{"formula": "ordered Hg0.75Zn0.25S", "sg": "P-43m", "xc": "r2SCAN+rVV10", "G-modulus [GPa]": 17, "E [GPa]": 46}
{"formula": "LaErO3", "sg": "Pnma", "xc": "r2SCAN", "G-modulus [GPa]": 72, "E [GPa]": 186}
{"formula": "Zn8Se7S", "sg": "F-43m", "case": "Li on Zn's site", "xc": "the study of a defect (r2SCAN, against HSE06's band edges)", "dopant E_form (mid-gap Fermi level) [eV]": -0.12}
{"formula": "TiIrO4", "sg": "Cmmm", "case": "neutral O vacancy, O-rich", "xc": "r2SCAN", "formation energy [eV]": 3.76}
{"formula": "Hg5Te4S", "sg": "P3m1", "xc": "a learned potential, harmonic, on a structure that the potential relaxed and DFT didn't", "MLIP-predicted lowest ω_opt(Γ) (< 0 if imaginary) [cm-1]": 10, "highest zone-centre mode wavenumber from an ML force field neglecting LO/TO splitting [cm-1]": 266, "lowest phonon frequency at cell-doubling wavevectors from a machine-learning potential (negative if imaginary) [cm-1]": -7, "frequency of the most unstable phonon mode with a machine-learned interatomic potential (negative, or 0 if all modes are stable) [cm-1]": -7, "highest phonon frequency from a machine-learned interatomic potential [cm-1]": 267}
{"formula": "UZr4N5", "sg": "I4/m", "xc": "r2SCAN", "remark": "the magnetic order is undecided", "largest atom-resolved magnetic moment [μ_B]": 0.61, "Js [T]": 0.00, "magnitude of the spin polarization at the Fermi level [%]": 0.00, "min(E_non-FM) − EFM [meV per magnetic atom]": -1}
{"formula": "In2TeS4", "sg": "I4/m", "xc": "DD-r2SCANH with spin-orbit coupling", "theoretical VBM–CBM gap [eV]": 2.67}
{"formula": "Cu2MgP2S6", "sg": "R3", "xc": "HSE06+D3", "volume per atom [Å³ per atom]": 18.6}